At the r²SCAN on HSE06 geometries level, a defect pair of interstitial O and O-site Cl in m-zirconium dioxide (charge -2, spin 1/2, on the O site with 3 Zr at a mean 2.09 Å, about C1 symmetry, nucleus: Zr with 7 O at 2.06 to 2.28 Å, 3.15 Å from the atom with the most spin) (remark: hardly checked against measurements for such a metal; the orbital term is left out, and may be large; the isotropic part lacks core polarization; in a test radical the isotropic part was over 25% off the all-electron value) shows an axial ⁹¹Zr hyperfine coupling b (A∥ = a + 2b) of -5.55 MHz.

At the RPBE level, iron at the coincidence-lattice interface of molybdenum (110) with the oxygen-terminated (0001) face of α-quartz SiO2 (areal solute density 1/1.19 nm⁻², commensurate 17:6 surface cells, θ = 4.7°, ε(SiO2) = -0.9%, -4.3%) (remark: not checked against measurements; an idealized interface, with no sites tried inside the SiO2; the partner has distorted) shows a segregation energy from a substitutional site in bulk Mo (negative if bound) (most stable site) of -0.63 eV.